crystal  functional  remark  result
single Fe atom on freestanding graphene with a double vacancy  r2SCAN+rVV10  not checked against measurements; may not be converged; leaving the opening costs more  penetration barrier through the sheet from the landing site 0.17 eV
Sr atom adsorbed on free-standing defective graphene with a tetravacancy, one C and its first-neighbour shell being absent  r2SCAN+rVV10  not checked against measurements; leaving the opening costs more  penetration barrier through the sheet from the landing site 2.01 eV
lone chromium atom on a free-standing one-layer 1T-SnS₂ membrane with two S vacancies, one in each face and as near each other as possible  rev-vdW-DF2 on r2SCAN+rVV10 geometries  not checked against measurements  penetration barrier through the sheet from the landing site 1.69 eV; cross-layer diffusion barrier from the global-minimum site 2.88 eV
single Bi adatom on freestanding single-layer h-BN with an N-centred tetravacancy (central N and its three neighbours removed)  HSE06+rVV10 on r2SCAN+rVV10 geometries  not checked against measurements; leaving the opening costs more  penetration barrier through the sheet from the landing site 0.14 eV